Calculated properties

hybrid DFT (HSE06) run on 3C-carborundum, silicon-site chromium finished: distance from the Cr atom to its nearest neighbour, C (charge 0) = 1.94 Å, displacement of the Cr atom from the lattice site (charge 0) = 0.00 Å